formula  symmetry  system  functional  remark  result
GaN  P63mc  inversion domain boundary of the type IDB* on (10-10), with 10×10²⁰ free electrons per cm³  r2SCAN meta-GGA  -  normal displacement across the fault (positive for expansion) 0.046 angstrom
gaseous SbEt2  -  name: diethylantimony  ωB97X-D3(BJ)  -  q_Hirshfeld(Sb) 0.17 e; charge per ethyl group (Hirshfeld) -0.08 e; Hirshfeld atomic spin population of antimony 0.89; Hirshfeld spin population on each ethyl ligand 0.06
the reaction Ti(NH3)I3* → Ti(NH2)(HI)I2* on N/Ti-terminated TiN(100)  -  -  rev-vdW-DF2  this method puts whole depositions too far uphill; a bond is so stretched that an adsorbate may be little more than its pieces  surface reaction energy ΔE, each adsorbate in its own cell 1.28 eV
dissociation of rearranged SbO(OH)2⁺ into Sb(OH)2 and O⁺ in the gas phase  -  -  ωB97M-V//ωB97X-D3(BJ)  not checked against measurements  D(0 K) 7.84 eV
low-density amorphous structure of InGaZnO4 at 5.53 grams per cubic centimetre  -  O atom (bonded to 4 In at 2.07 to 2.32 Å), pristine, quenched model 3  LAK on r²SCAN geometries  such values missed their lab check; a learned potential made the glass; the sign means little, as η is near 1  ¹⁷O quadrupole coupling constant (C_Q) 2.22 MHz
Mo(321): cyclo[CH2CH2CH2CH2CH2CH2]* → cyclo[CH2CH2CH2CH2CH2CH]* + H*  -  -  r²SCAN+rVV10//rev-vdW-DF2  the same calculation in rev-vdW-DF2 missed its lab check  forward barrier E_a,fwd, referenced to the adsorbed reactant 0.56 eV; apparent activation barrier, referenced to the gas-phase reactant -0.29 eV
Ru  P6_3/mmc  freestanding 2.99 nm thick membrane with (0001) surface orientation, made, d = 14 ML, current parallel to [11-20], T = 300 K  RPBE on rescaled r²SCAN geometries  not checked against measurements  Sharvin conductance per unit width with E_F shifted by -0.2 eV 55.9 G₀/nm; Sharvin conductance per unit width with E_F shifted by -0.1 eV 55.4 G₀/nm; Sharvin conductance per unit width with E_F shifted by +0.1 eV 58.7 G₀/nm; Sharvin conductance per unit width with E_F shifted by +0.2 eV 58.5 G₀/nm
F-adsorbed Cu(110) (θ = 8.4 F/nm², initially adsorbate-free surface)  -  reaction 1/2 F2(g) → F(surface), surface unit cell of 0.72 nm²  r²SCAN+rVV10  this method missed its lab check  mean ΔE_rxn from zero up to this coverage -3.26 eV; incremental reaction energy, averaged from 5.6 per nm² up to this coverage -2.92 eV
amorphous SiO2 with 4.1 OH per nm²  -  reaction [C2H3O2]* + Hf(NMe2)4 → NMe2* + [C2H3O2]Hf(NMe2)3 (Hf(NMe2)4 = tetrakis(dimethylamido)hafnium) at a full inhibitor layer of acetic acid (bound by AcOH + OH* → C2H3O2* + H2O; 3.4 per nm²), less one molecule per cell,, 1.45 nm² cell, gas at 10 Pa  transition-state theory on optB88-vdW//r²SCAN+rVV10  not checked against measurements; an unconfirmed saddle; one patch of a glass that a learned potential made; the slab has a lower form; with estimated vibrations  common logarithm of the net per-site reaction rate in s⁻¹ at 150 °C, competition from other reactions ignored 2.9; common logarithm of the net per-site reaction rate in s⁻¹ at 250 °C, competition from other reactions ignored 1.3; common logarithm of the net per-site reaction rate in s⁻¹ at 350 °C, competition from other reactions ignored 0.3
amorphous multicomponent oxide with In, Ga and Zn cations in a mole ratio of 3:1:2  -  In atom (with a share of the trapped electrons; neighbours O at 2.11, 2.13 and 2.25 Å; nearest metal Zn at 2.76 Å; 2.4 Å from the defect) at interstitial H (charge -1; as a hydroxyl; nearest metals Zn at 2.2 Å, In at 2.4 Å, In at 2.6 Å, In at 2.7 Å and Ga at 3.0 Å)  r²SCAN ΔSCF  not checked against measurements; a learned potential made the glass; metals trap two of the electrons, and in HSE06 such forms are almost never as stable as charge +1; without the cell's charged background, about 0.2 eV higher per unit of positive charge  In 3d core-level binding energy shift relative to the In average in the defect-free film -0.60 eV
polar orthorhombic ZrO2 (space group 29) with cation-site Mg at 3.12% and compensating O vacancies on 1.56% of the O sublattice  -  film orientation (111), biaxial strain 0%, alloy model: one Zr31MgO63 SQS, domain state: single, tensor axes: 1 = long axis, 3 = P direction from the fluorite reference  r2SCAN meta-GGA  not checked against measurements  elastic tensor component C44 79 GPa; elastic tensor component C55 73 GPa; elastic tensor component C66 110 GPa
bare NiSi(010), in the setting Pnma, whose b is the shortest axis  -  etch step NF3(g) → F (on 1 Si) + NF2 (on 1 Si) (NF3 breaking its N-F bond), 1.13 nm² cell  r²SCAN+rVV10  the surface is metastable, as it has a lower form  interatomic F-N distance in the activated complex (bond cleaved by the reaction) 1.65 angstrom; lower bound on the imaginary frequency of the transition state 339 cm-1
clean (110) surface of tungsten  -  reaction [S]* + Si2Cl6 → Cl* + [S]Si(SiCl3)Cl2* at a full inhibitor layer of butanethiol (bound by BuSH → C4H9* + S* + ½ H2; 2.7 per nm²), 1.48 nm² surface unit cell  r²SCAN+rVV10  not checked against measurements; the separated products may be too high  E(separated products) − E(separated reactants) 3.71 eV
boron-doped wurtzite Ga0.75Sc0.25N (16.7% of cation sites)  -  zero stress, one Ga28Sc12B8N48 special quasirandom structure (SQS)  GGA-PBEsol  not checked against measurements  κ_⊥ (static, perpendicular to c, fixed strain) 12.07; static relative permittivity ε_r along c at constant strain 15.38
an isolated pair of neutral Na and Rh atoms  -  lowest electronic state found, the interaction energy over the bare nuclei's repulsion  scalar-relativistic r²SCAN  not checked against measurements  screening function φ(1.1 Å) 0.00791; screening function φ(1.2 Å) 0.00541; screening function φ(1.3 Å) 0.00368; screening function φ(1.4 Å) 0.00251; screening function φ(1.5 Å) 0.00173; screening function φ(1.6 Å) 0.00121
amorphous In-Zn oxide (In:Zn = 1:5)  -  O atom (bonded to 1 In and 3 Zn; 3.33 Å from the defect) at interstitial H (charge -1; as a hydroxyl; nearest metals Zn at 2.3 Å, Zn at 2.3 Å, Zn at 2.6 Å, Zn at 2.7 Å and Zn at 2.9 Å)  r2SCAN meta-GGA  such values missed their lab check; a learned potential made the glass; it may ionize in a larger cell; metals trap two of the electrons, and in HSE06 such forms are almost never as stable as charge +1  ¹⁷O quadrupole coupling constant (C_Q) 2.75 MHz; asymmetry η_Q of the quadrupole coupling tensor 0.51